First-principles data

the elementary step Ru(acac)2(CO)₂(ads) → Ru(acac)(CO)₂(ads) + acac(ads) on C₂H₅-precovered Ru(0001) (4.4 C₂H₅/nm²) (1.59 nm² cell, acac: acetylacetonate) was studied in harmonic transition-state theory on RPBE//rev-vdW-DF2 (remark: the layer rearranges into a higher form than its reference, and a lower one may exist; the search may have missed a lower arrangement of the layer; a lower path may have been missed; any barrier to entering the layer is left out; may be too fast, as any rise to the separated fragments isn't counted), where its log10(reaction probability per collision from the gas) at 300 °C, site blocking by the layer ignored equals -49.7.

the reaction RhCl(PF3)2* → RhCl(PF3)* + PF3* on Rh(211) precovered with 7.3 CO per nm² (1.78 nm² cell) was studied in harmonic transition-state theory on rev-vdW-DF2 (remark: this method missed its lab check on clean surfaces' barriers; may be too fast, as any rise to the separated fragments isn't counted), where its log10(reaction probability per collision from the gas) at 300 °C, site blocking by the layer ignored equals 0.0.

the surface reaction Ir(acac)3(ads) → Ir(acac)2(ads) + acac(ads) on Ir(211) at an initial H coverage of 5.5 nm⁻² (1.82 nm² cell, acac: acetylacetonate) was studied in harmonic transition-state theory on rev-vdW-DF2 (remark: this method missed its lab check on clean surfaces' barriers; any barrier to entering the layer is left out; DFT didn't follow the whole path; may be too fast, as any rise to the separated fragments isn't counted), where its log10(reaction probability per collision from the gas) at 300 °C, site blocking by the layer ignored equals -0.4.

Si₂H₆* → 2 SiH₃* on Si-precovered Mo(321) (5.4 Si/nm²) (in-plane cell area 1.11 nm²) was studied in harmonic transition-state theory on rev-vdW-DF2 (remark: this method missed its lab check on clean surfaces' barriers; the barrier may be far too high, as the top wasn't joined to the reactant; no saddle, as the path falls straight to the products; further bonds break past the saddle), where its log10 of the reaction probability per gas-surface collision at 300 °C equals 0.0.

Within harmonic transition-state theory on RPBE//rev-vdW-DF2, the dissociation of AlCl₃* into AlCl₂* and Cl* on the Al-terminated θ-CuAl₂(001) surface precovered with 6.8 I atoms/nm² (in-plane cell area 1.46 nm²) (remark: the saddle has no imaginary mode on a rigid slab; the surface itself rearranges; the layer rearranges into a higher form than its reference, and a lower one may exist; any barrier to entering the layer is left out; may be too fast, as any rise to the separated fragments isn't counted) is found to have a log10(reaction probability per collision from the gas) at 300 °C, site blocking by the layer ignored of -21.3.

H loss from SiH₄* to give SiH₃* and H* on the Si-terminated (112) facet of tetragonal-phase WSi₂ already carrying 8.0 Cl adatoms per nm² (in-plane cell area 1.24 nm²) was studied in harmonic transition-state theory on optB88-vdW//rev-vdW-DF2 (remark: the same calculation in rev-vdW-DF2 missed its lab check on clean surfaces' barriers; the layer has a lower arrangement that the search missed; the surface itself rearranges; counts from the reactant's rearranged layer; may include a further rebuilding of the surface), where its log10(reaction probability per collision from the gas) at 300 °C, site blocking by the layer ignored equals -15.6.